We ran PBEsol on bcc elemental iron (+2.25% [110] uniaxial strain, lateral dimensions fixed) and found that its average nearest-neighbor distance is 2.427 angstrom, its shortest Fe nearest-neighbour distance is 2.427 angstrom and its first-shell Fe bond distance (max.) is 2.464 angstrom.